antifluorite K2ReCl6 [Fm-3m], +1.5% uniaxial strain along [001] / HSE06 hybrid DFT (remark: not the ground state) / computed energy gap: 2.80 eV
Al8CoNiRh6 [I4/mmm, no. 139] / HSE06 hybrid DFT / computed energy gap: 0.00 eV
HfNbPtS6 [P3m1, no. 156], +1% uniaxial strain parallel to [11-20] / rev-vdW-DF2 / computed energy gap: 0.00 eV
NiO6Sb2Sr [R3, no. 146], constrained to the SrPdSb2O6 lattice / r²SCANh (remark: doubtful: the k-points may have missed a band edge, or a crossing of bands) / computed energy gap: 2.07 eV
wurtzite MgSe [P63mc] / GW (G0W0 from PBE) / computed energy gap: 4.14 eV [observed: MgSe (zinc blende, F-43m): band gap = 4.05 eV (300 K)]
AgZnPO4 [I-4] / HSE06 hybrid DFT / computed energy gap: 3.53 eV
S2Sn3Te4 [P3m1, no. 156], +4.5% uniaxial strain parallel to [11-20] / HSE06+D3(BJ) / computed energy gap: 0.00 eV
C6H4F8N2O6 [P-1, no. 2], -1.5% uniaxial strain parallel to [100] / PBE0 / computed energy gap: 7.11 eV